DFT results

r2SCAN+rVV10 run on HfO2–Lu2O3–La2O3–SiO2 glass (63.3 mol% HfO2, 19 mol% Lu2O3, 7.6 mol% La2O3, 10.1 mol% SiO2) (remark: a learned potential made the glass) finished: density ρ = 8.50 g/cm^3